r2SCAN meta-GGA run on Pd2NdSi (Pnma) finished: plasma frequency along the a axis = 2.6 eV, plasma frequency along the b axis = 2.6 eV, ω_p (E ∥ c) = 1.7 eV
r²SCAN+SOC run on SiS (Cmc2_1), hole carriers (remark: The undoped crystal's own electrons and holes change the coefficient by 10 μV/K or more up to 10¹⁹ per cm³ at 600 K and up to 10¹⁹ at 900 K, and the second set's often at heavier doping and lower temperature too. Those values, of which some even have their sign reversed, hang on the gap, and on giving electrons and holes the same relaxation time. r2SCAN usually makes a gap too narrow. HSE06 gives these bands a gap of 0.83 eV) finished: maximum power factor divided by relaxation time at 300 K = 6.5 ×10¹⁰ W/(m K² s), maximum power factor divided by relaxation time at 600 K = 15 ×10¹⁰ W/(m K² s), maximum power factor divided by relaxation time at 900 K = 25 ×10¹⁰ W/(m K² s)
r2SCAN meta-GGA run on PtGd2BaO5 (P4/mbm), at a temperature of 300 K finished: 50% thermal conductivity accumulation frequency at 100 nm grain size = 80 cm⁻¹, 90% thermal conductivity accumulation frequency at 100 nm grain size = 348 cm⁻¹
r²SCAN+rVV10 run on ZrTeS2 (P2_1/m), at a temperature of 300 K finished: a-axis lattice thermal conductivity = 7.7 W m⁻¹ K⁻¹, κ_L along b = 10 W m⁻¹ K⁻¹, κ_lat (c axis) = 1.4 W m⁻¹ K⁻¹
HSE06 hybrid DFT run on MgSe (R3m) finished: electronic dielectric constant = 4.26, refractive index = 2.06, birefringence = 0.014, electronic zero-frequency reflectivity R(0) = 0.120, high-frequency polarizability α_∞ = 6.47 Å³ per formula unit; vs experiment: MgSe (phase not stated): refractive index 2.42 (at 589 nm); MgSe (rock-salt, Fm-3m): electronic permittivity 5.95
r2SCAN meta-GGA run on Th3P4 (I-43d) finished: √⟨u²⟩ per Cartesian component for Th at 298 K = 0.070 Å, √⟨u²⟩ per Cartesian component for P at 298 K = 0.078 Å
HSE06+SOC run on ZnSe (R3m), hole carriers finished: thermopower at 900 K for a doping level of 1e+18 cm⁻³ = 652 μV/K, thermopower at 900 K for a doping level of 1e+19 cm⁻³ = 454 μV/K, thermopower at 900 K for a doping level of 1e+20 cm⁻³ = 261 μV/K, thermopower at 900 K for a doping level of 1e+21 cm⁻³ = 105 μV/K
r²SCAN+U run on InMnMgO4 (P4_122) finished: average vibrational frequency of the magnesium atoms = 333 cm⁻¹, average vibrational frequency of the manganese atoms = 283 cm⁻¹, average vibrational frequency of the indium atoms = 169 cm⁻¹, average vibrational frequency of the oxygen atoms = 441 cm⁻¹
r²SCAN+SOC run on MgSO4·H2O (C2/c), electrons finished: thermopower at 900 K for a doping level of 1e+18 cm⁻³ = -550 μV/K, thermopower at 900 K for a doping level of 1e+19 cm⁻³ = -353 μV/K, thermopower at 900 K for a doping level of 1e+20 cm⁻³ = -168 μV/K
r2SCAN meta-GGA run on SiO2 (Cc) finished: centre of the most intense infrared absorption band = 1105 cm⁻¹, maximum IR mode intensity = 460 km/mol, sum of infrared (IR) band intensities = 2491 km/mol, highest polar longitudinal optical phonon frequency = 1277 cm⁻¹
r2SCAN meta-GGA run on MgCu2SiTeSe3 (Cm) (remark: without LO-TO splitting) finished: ω_max(Γ) = 395 cm⁻¹
r2SCAN meta-GGA run on Ga2Se2S (Cc), at 300 K finished: median mean free path of heat carriers = 88 nm, median heat-carrier speed = 2.0 km/s, median phonon scattering time for heat-carrying modes = 42 ps